DFT results

When holes in SrTaF₇ (space group P2₁/m) is calculated with HSE06 + spin-orbit coupling (remark: The holes are so heavy that they may hop rather than move in bands, which the calculation assumes), the Seebeck coefficient at 600 K and a carrier concentration of 1e+18 cm⁻³ is 809 μV/K, the Seebeck coefficient at 600 K and a carrier concentration of 1e+19 cm⁻³ is 611 μV/K, the Seebeck coefficient at 600 K and a carrier concentration of 1e+20 cm⁻³ is 414 μV/K and the Seebeck coefficient at 600 K and a carrier concentration of 1e+21 cm⁻³ is 224 μV/K.